Computed values

According to PBEsol, the solute Ni on the (111) surface of Rh (Fm-3m) (unreconstructed, with the B step (close-packed, with a triangular microfacet), on the vicinal (332) surface with terraces 12.3 Å wide, one Ni per 8.0 Å of step, with Ni in place of a top-layer Rh atom in the terrace's middle) has a μ(Ni) of 0.0 μ_B.